DFT results

- the reaction Cu(hfac)* + H* → Cu* + Hhfac* on Al/Cu-terminated θ-CuAl2(101), Hhfac: hexafluoroacetylacetone (enol), hfac: hexafluoroacetylacetonate: rev-vdW-DF2 (remark: this method missed its lab check; the saddle is only one stage's, and another may be higher; a lower path, on which other bonds change too, may exist; the barrier may be far too high, as the path may not begin at the reactant's lowest pose; DFT didn't follow the whole path) E$_a$ relative to separately adsorbed reactants 2.04 eV
- reaction Ir(EtCp)(cod)* + O* → Ir(cod)* + cyclo[C(CH2CH3)(O)CHCHCHCH]* on Ir(211), cod: 1,5-cyclooctadiene: optB88-vdW//rev-vdW-DF2 (remark: the same calculation in rev-vdW-DF2 missed its lab check; an adsorbate's ring lies on the surface, and has nearly left its metal; the saddle is only one stage's, and another may be higher; the barrier may be far too high, as the path may not begin at the reactant's lowest pose; DFT didn't follow the whole path) E$_a$ relative to separately adsorbed reactants 1.86 eV
- reaction of adsorbed SiH$_4$ with adsorbed Br to give adsorbed SiH$_3$ and HBr on the Si-terminated hexagonal MoSi$_2$(10$\bar{1}$1) surface: optB88-vdW//rev-vdW-DF2 (remark: the same calculation in rev-vdW-DF2 missed its lab check; the surface itself rearranges) E$_a$ relative to separately adsorbed reactants 1.81 eV
- reaction Zr(CH3O)(MeCp)2(CH3)* + H* → Zr(CH3O)(MeCp)2* + CH4* on Si-terminated ZrSi2(021) (axes c < a < b): RPBE//rev-vdW-DF2 (remark: the saddle is only one stage's, and another may be higher; DFT didn't follow the whole path) E$_a$ relative to separately adsorbed reactants 1.41 eV